## Si (silicon), Re interstitial, charge state 0, S = 1/2, approximate D2 symmetry
DD-PBE0 on HSE06 geometries results
remark: sensitive to the k-mesh
total spin population on the Re atoms: 0.25 electrons
total spin population on the Si atoms: 0.75 electrons